DFT results

| crystal | space group | functional | result |
|---|---|---|---|
| CsGaTe₂ | I4/mcm, tetragonal | HSE | calculated direct band gap 2.19 eV; calculated electronic band gap Eg with SOC included 1.39 eV |
| K2Si4O9 | P63/m | HSE | calculated direct band gap 7.07 eV |